Simulation summary

formula	symmetry	theory	imaginary part of the interband dielectric function at 0.5 eV	imaginary part of the interband dielectric function at 0.75 eV	imaginary part of the interband dielectric function at 1 eV	imaginary part of the interband dielectric function at 1.25 eV	imaginary part of the interband dielectric function at 1.5 eV	imaginary part of the interband dielectric function at 2 eV
MgRuSn	I4mm, tetragonal	r²SCAN	1.8	9.4	11	9.7	9.1	28
ReAl₁₂	Im3̄, cubic	r²SCAN	83	49	72	72	58	43